Simulation summary

DFT (r2SCAN) run on monoclinic Ni3Ta finished: formation energy = -0.34 eV per atom
r²SCAN+D4 run on AuAsTe (space group Pca21) finished: formation energy = -0.03 eV per atom